DFT results

According to SCAN+rVV10, Hf3IrAl3Si2 in P-62m has a formation enthalpy of -0.79 eV/atom.